When a neutral oxygen self-interstitial (O_i) in TiGe3O8 [P2/m] (48-atom cell, from the pure elements) is calculated with DFT-LDA (remark: doubtful: it includes the strain energy of another functional's geometry), the formation energy is 1.93 eV.